Simulation summary

1. ordered Sr<sub>0.5</sub>Ca<sub>0.5</sub>O (space group R-3m): AM05 lowest zone-center optical phonon frequency (negative if imaginary) 138.4 cm-1
2. YAl<sub>2</sub> (space group P6/mmm), ε<sub>biax</sub> = +1% in the (0001) plane: DFT-HSE06 lowest zone-center optical phonon frequency (negative if imaginary) 158.7 cm-1
3. ordered In<sub>0.75</sub>Al<sub>0.25</sub>As<sub>0.75</sub>Sb<sub>0.25</sub> (space group Pmm2), under an applied pressure of 1 GPa: DFT-HSE06 lowest zone-center optical phonon frequency (negative if imaginary) 42.99 cm-1
4. AuGeAs<sub>2</sub> (space group C2/m), ε<sub>biax</sub> = +2% in the (100) plane: DFT-r2SCAN lowest zone-center optical phonon frequency (negative if imaginary) 42.49 cm-1
5. Ta<sub>2</sub>VC (space group P6<sub>3</sub>/mmc): SevenNet-0 (machine-learned potential) lowest zone-center optical phonon frequency (negative if imaginary) 28.97 cm-1
6. NbIr<sub>5</sub>Al<sub>4</sub> (space group P4/mmm): PET-OMAD-S (machine-learned potential) lowest zone-center optical phonon frequency (negative if imaginary) 59.30 cm-1
7. Hg5Se4Te (space group R3m), on the lattice of Cd5Se4Te: PET-OMat-S (machine-learned potential) lowest zone-center optical phonon frequency (negative if imaginary) 16.37 cm-1
8. SrIrAs (space group P6<sub>3</sub>/mmc): DFT-HSE06 lowest zone-center optical phonon frequency (negative if imaginary) 49.79 cm-1